Q: What does r²SCAN give for Zn$_{4}$SnGeO$_{8}$ [C2/m, #12]?
A: The energy of mixing from Zn2GeO4 and Zn2SnO4 in the Imma structure is -2.358 meV/atom.